Calculated properties

| crystal | case | functional | mean Os-C bond length [Å] | shortest intermolecular H-H contact [Å] | shortest intermolecular C-H contact [Å] | shortest intermolecular C-C contact [Å] |
|---|---|---|---|---|---|---|
| solid Os(C7H8)(C6H8) (C7H8 has SMILES Cc1ccccc1, C6H8 has SMILES C1=CCCC=C1) | molecular crystal, space group P-1, 2 formula units per primitive cell, hypothetical packing copied from the Ru analogue | rev-vdW-DF2 | 2.212 | 2.11 | 2.71 | 3.45 |